Simulation summary

Mg₂SeS [P4̄m2, tetragonal] by r²SCAN+rVV10 → net moment 0.0 μB/atom